DFT results

1. NaCl-type SnAs, under 4 GPa pressure: DFT-PBEsol DOS near EF (about ±0.2 eV) 0.298 states/eV per atom, Fermi-surface average of vF 15.60 10⁵ m/s, modulus of rigidity (Hill average) 38.65 GPa, VRH-averaged elastic modulus E 101.8 GPa, c11 202.2 GPa, c12 37.63 GPa